Calculated properties

According to LC-ωPBE-D3(BJ)/SMD//B3LYP-D4 with no outer waters, the aqueous conversion of [Co(C6H6NO6)(H2O)2]⁻ (distorted octahedral, quartet, ligand bound by 1 amine N and 3 carboxyl O) to [Co(C6H6NO6)(H2O)]⁻ (trigonal bipyramidal, quartet, ligand bound by 1 amine N and 3 carboxyl O) (balanced by liquid water; ligand, in any protonation state: nitrilotriacetate) (remark: not checked against measurements) has a standard Gibbs energy change at 25 °C of -13.1 kJ/mol.
According to ωB97M-V/SMD//B3LYP-D4 with no outer waters, the aqueous conversion of [Hf(C6H4NO2)(OH)(H2O)5]²⁺ (dodecahedral, singlet, ligand bound by 1 carboxyl O and 1 ring N) to [Hf(C6H5NO2)(OH)2(H2O)3]²⁺ (octahedral, singlet, ligand bound by 1 carboxyl O, protonated at ring N) (balanced by liquid water; ligand, in any protonation state: picolinate) (remark: not checked against measurements) has a standard Gibbs energy change at 25 °C of 5.6 kJ/mol.
According to LC-ωPBE-D3(BJ)/SMD//B3LYP-D4 with no outer waters, the aqueous conversion of [Co(C5H7O2)2(H2O)2] (octahedral, quartet, ligand bound by 4 carbonyl O) to [Co(C5H7O2)2(H2O)] (trigonal bipyramidal, quartet, ligand bound by 4 carbonyl O) (balanced by liquid water; ligand, in any protonation state: acetylacetonate) (remark: not checked against measurements) has a standard Gibbs energy change at 25 °C of 8.7 kJ/mol.
At the PBE0-D3(BJ)/SMD//B3LYP-D4 with no outer waters level, the aqueous conversion of [GeCl2(H2O)] (trigonal pyramidal, singlet) to [GeCl2(H2O)2] (seesaw, singlet) (balanced with H2O(l)) (remark: not checked against measurements) shows a standard Gibbs energy change at 25 °C of 14.3 kJ/mol.
According to LC-ωPBE-D3(BJ)/SMD//B3LYP-D4 with no outer waters, the aqueous conversion of [Sr(C3H3O4)(H2O)6]⁺ (dodecahedral, singlet, ligand bound by 2 carboxyl O, protonated at carboxyl O) to [Sr(C3H3O4)(H2O)5]⁺ (pentagonal bipyramidal, singlet, ligand bound by 2 carboxyl O, protonated at carboxyl O) (balanced by liquid water; ligand, in any protonation state: malonate) (remark: not checked against measurements) has a standard Gibbs energy change at 25 °C of 1.8 kJ/mol.
At the PBE0-D3(BJ)/SMD//B3LYP-D4 with no outer waters level, the aqueous conversion of [Mn(CH2N5)(OH)(H2O)4] (distorted octahedral, sextet, ligand bound by 1 ring N) to [Mn(CH2N5)(OH)(H2O)3] (trigonal bipyramidal, sextet, ligand bound by 1 ring N) (balanced by liquid water; ligand, in any protonation state: 5-aminotetrazolate) (remark: not checked against measurements) shows a standard Gibbs energy change at 25 °C of -12.7 kJ/mol.
At the PBE0-D3(BJ)/SMD//B3LYP-D4 with no outer waters level, the aqueous conversion of [Cr(C6H4O2)(OH)(H2O)3] (octahedral, quartet, ligand bound by 2 phenolic O) to [Cr(C6H5O2)(OH)2(H2O)3] (octahedral, quartet, ligand bound by 1 phenolic O, protonated at phenolic O) (balanced by liquid water; ligand, in any protonation state: catecholate) (remark: not checked against measurements) shows a standard Gibbs energy change at 25 °C of 26.5 kJ/mol.
According to PBE0-D3(BJ)/SMD//B3LYP-D4 with no outer waters, the aqueous conversion of [Fe(C10H13N2O8)(H2O)] (distorted octahedral, sextet, ligand bound by 2 amine N and 3 carboxyl O, protonated at carboxyl O) to [Fe(C10H13N2O8)] (octahedral, sextet, ligand bound by 2 amine N and 4 carboxyl O, protonated at carboxyl O) (balanced by liquid water; ligand, in any protonation state: ethylenediaminetetraacetate) (remark: not checked against measurements) has a standard Gibbs energy change at 25 °C of -4.1 kJ/mol.
According to ωB97M-V/SMD//B3LYP-D4 with no outer waters, the aqueous conversion of [La(NH2OH)(OH)(H2O)6]²⁺ (square antiprismatic, singlet, ligand bound by 1 amine N, protonated at O on N) to [La(NH2O)(H2O)7]²⁺ (capped square antiprismatic, singlet, ligand bound by 1 O on N and 1 amine N) (balanced by liquid water; ligand, in any protonation state: hydroxylamine) (remark: not checked against measurements) has a standard Gibbs energy change at 25 °C of -3.6 kJ/mol.
At the ωB97M-V/SMD//B3LYP-D4 with no outer waters level, the aqueous conversion of [Cu(NO3)(OH)(H2O)4] (octahedral, doublet, ligand bound by 1 O) to [Cu(NO3)(OH)(H2O)3] (square pyramidal, doublet, ligand bound by 1 O) (balanced by liquid water; ligand, in any protonation state: nitrate) (remark: not checked against measurements) shows a standard Gibbs energy change at 25 °C of -10.6 kJ/mol.
At the ωB97M-V/SMD//B3LYP-D4 with no outer waters level, the aqueous conversion of [Co(C2H8N2)(OH)(H2O)3]²⁺ (octahedral, singlet, ligand bound by 2 amine N) to [Co(C2H8N2)(OH)(H2O)3]²⁺ (octahedral, quintet, ligand bound by 2 amine N) (ligand, in any protonation state: ethylenediamine) (remark: not checked against measurements) shows a standard Gibbs energy change at 25 °C of 60.8 kJ/mol.
According to PBE0-D3(BJ)/SMD//B3LYP-D4 with no outer waters, the aqueous conversion of [WO2(C2H2O3)(OH)2]²⁻ (distorted octahedral, singlet, ligand bound by 1 alcohol O and 1 carboxyl O) to [WO3(C2H2O3)]²⁻ (trigonal bipyramidal, singlet, ligand bound by 1 alcohol O and 1 carboxyl O) (balanced by liquid water; ligand, in any protonation state: glycolate) (remark: not checked against measurements) has a standard Gibbs energy change at 25 °C of -18.1 kJ/mol.
At the ωB97M-V/SMD//B3LYP-D4 with 12 explicit outer waters and a learned potential's vibrations level, the aqueous conversion of [Ca(C2H7O7P2)(H2O)5]⁺ (capped trigonal prismatic, singlet, ligand bound by 2 phosphoryl O, protonated at alcohol O and phosphoryl O ×3) to [Ca(C2H7O7P2)(H2O)6]⁺ (square antiprismatic, singlet, ligand bound by 2 phosphoryl O, protonated at alcohol O and phosphoryl O ×3) (balanced by liquid water; ligand, in any protonation state: 1-hydroxyethane-1,1-diphosphonate) (remark: not checked against measurements; unsure by about 10 kJ/mol) shows a standard Gibbs energy change at 25 °C of 31.0 kJ/mol.
According to r²SCAN-D4/SMD//B3LYP-D4 with no outer waters, the aqueous conversion of [Zr(C8H4O4)(OH)2(H2O)3] (capped octahedral, singlet, ligand bound by 2 carboxyl O) to [Zr(C8H5O4)(OH)3(H2O)2] (octahedral, singlet, ligand bound by 1 carboxyl O, protonated at carboxyl O) (balanced by liquid water; ligand, in any protonation state: phthalate) (remark: not checked against measurements) has a standard Gibbs energy change at 25 °C of 4.4 kJ/mol.
At the ωB97M-V/SMD//B3LYP-D4 with no outer waters level, the aqueous conversion of [V(C2H4O2)(OH)(H2O)4]²⁺ (octahedral, triplet, ligand bound by 1 carboxyl O, protonated at carboxyl O) to [V(C2H3O2)(H2O)5]²⁺ (capped trigonal prismatic, triplet, ligand bound by 2 carboxyl O) (balanced by liquid water; ligand, in any protonation state: acetate) (remark: not checked against measurements) shows a standard Gibbs energy change at 25 °C of 5.0 kJ/mol.
According to PBE0-D3(BJ)/SMD//B3LYP-D4 with no outer waters, the aqueous conversion of [Pt(CH3N5)(OH)4(H2O)] (octahedral, singlet, ligand bound by 1 ring N, protonated at ring N) to [Pt(CH2N5)(OH)3(H2O)2] (octahedral, singlet, ligand bound by 1 ring N) (balanced by liquid water; ligand, in any protonation state: 5-aminotetrazolate) (remark: not checked against measurements) has a standard Gibbs energy change at 25 °C of 8.4 kJ/mol.
At the PBE0-D3(BJ)/SMD//B3LYP-D4 with no outer waters level, the aqueous conversion of [Ti(C2O4)(H2O)4]⁺ (octahedral, doublet, ligand bound by 2 carboxyl O) to [Ti(C2HO4)(OH)(H2O)4]⁺ (octahedral, doublet, ligand bound by 1 carboxyl O, protonated at carboxyl O) (balanced by liquid water; ligand, in any protonation state: oxalate) (remark: not checked against measurements) shows a standard Gibbs energy change at 25 °C of 29.1 kJ/mol.
At the ωB97M-V/SMD//B3LYP-D4 with no outer waters level, the aqueous conversion of [Ce(C2HO4)(H2O)8]³⁺ (capped square antiprismatic, singlet, ligand bound by 1 carboxyl O, protonated at carboxyl O) to [Ce(C2HO4)(H2O)7]³⁺ (capped square antiprismatic, singlet, ligand bound by 2 carboxyl O, protonated at carboxyl O) (balanced by liquid water; ligand, in any protonation state: oxalate) (remark: not checked against measurements) shows a standard Gibbs energy change at 25 °C of -20.4 kJ/mol.
According to r²SCAN-D4/SMD//B3LYP-D4 with no outer waters, the aqueous conversion of [Bi(H3SiO4)(OH)(H2O)5]⁺ (distorted pentagonal bipyramidal, singlet, ligand bound by 1 O, protonated at O ×3) to [Bi(H3SiO4)(OH)(H2O)4]⁺ (pentagonal pyramidal, singlet, ligand bound by 1 O, protonated at O ×3) (balanced by liquid water; ligand, in any protonation state: silicate) (remark: not checked against measurements) has a standard Gibbs energy change at 25 °C of -11.0 kJ/mol.
According to LC-ωPBE-D3(BJ)/SMD//B3LYP-D4 with no outer waters, the aqueous conversion of [Ce(C7H3NO4)(H2O)6]⁺ (capped square antiprismatic, doublet, ligand bound by 2 carboxyl O and 1 ring N) to [Ce(C7H3NO4)(H2O)5]⁺ (dodecahedral, doublet, ligand bound by 2 carboxyl O and 1 ring N) (balanced by liquid water; ligand, in any protonation state: dipicolinate) (remark: not checked against measurements) has a standard Gibbs energy change at 25 °C of -3.2 kJ/mol.
According to r²SCAN-D4/SMD//B3LYP-D4 with no outer waters, the aqueous conversion of [Mn(C2O4)(OH)(H2O)3]⁻ (octahedral, sextet, ligand bound by 2 carboxyl O) to [Mn(C2O4)(OH)(H2O)]⁻ (tetrahedral, sextet, ligand bound by 2 carboxyl O) (balanced by liquid water; ligand, in any protonation state: oxalate) (remark: not checked against measurements) has a standard Gibbs energy change at 25 °C of 6.5 kJ/mol.
According to PBE0-D3(BJ)/SMD//B3LYP-D4 with no outer waters, the aqueous conversion of [In(C10H13N2O8)(H2O)] (capped trigonal prismatic, singlet, ligand bound by 2 amine N and 4 carboxyl O, protonated at carboxyl O) to [In(C10H13N2O8)(H2O)2] (capped octahedral, singlet, ligand bound by 2 amine N and 3 carboxyl O, protonated at carboxyl O) (balanced by liquid water; ligand, in any protonation state: ethylenediaminetetraacetate) (remark: not checked against measurements) has a standard Gibbs energy change at 25 °C of 21.0 kJ/mol.
According to r²SCAN-D4/SMD//B3LYP-D4 with no outer waters, the aqueous conversion of [Ti(C2O4)2(OH)(H2O)]⁻ (distorted octahedral, singlet, ligand bound by 4 carboxyl O) to [Ti(C2HO4)(C2O4)(OH)2]⁻ (octahedral, singlet, ligand bound by 4 carboxyl O, protonated at carboxyl O) (balanced by liquid water; ligand, in any protonation state: oxalate) (remark: not checked against measurements) has a standard Gibbs energy change at 25 °C of 15.9 kJ/mol.
At the r²SCAN-D4/SMD//B3LYP-D4 with no outer waters level, the aqueous conversion of [SiO(C6H5O)(OH)2]⁻ (tetrahedral, singlet, ligand bound by 1 phenolic O) to [Si(C6H5O)(OH)4]⁻ (trigonal bipyramidal, singlet, ligand bound by 1 phenolic O) (balanced by liquid water; ligand, in any protonation state: phenolate) (remark: not checked against measurements) shows a standard Gibbs energy change at 25 °C of -2.2 kJ/mol.